DFT results

## distorted, bare (100) slab of cubic TaN, surface Ta atom (bonded to 5 N, and to O of the adsorbate; 0.6 Å below the adsorbate-free surface's top heavy atom; one of 2 alike) beside reacted EtCOOH (split into C3H5O2 (on Ta) and H (on Ta)), coverage 0.65 per nm²
PBEsol ΔSCF on r2SCAN+rVV10 geometries results
remark: its lab check passed, but had no case like this; the thin slab distorts; the surface is metastable, as it has a lower form; the slab is probably too thin, so it may be 0.4 eV off; other products may be lower
tantalum 4f7/2 core-electron binding energy shift (ΔCEBE) from the same level in the substrate: -0.13 eV

## α-cristobalite SiO2(101) with 4.9 Q³ silanols/nm², Ta atom (in C10H29N4Ta; bonded to 4 N, and to O of the surface) of reacted Ta(NtBu)(NMe2)3 (turned into C10H29N4Ta (with H2 from the slab, on O)), coverage 0.61 per nm²
HSE06 ΔSCF on r2SCAN+rVV10 geometries results
remark: not checked against measurements; other products may be lower; less sure for a transition metal in a compound
core-level Ta 4f7/2 binding-energy shift (relative to Ta bonded to 4 N in gaseous Ta(NtBu)(NMe2)3): 1.53 eV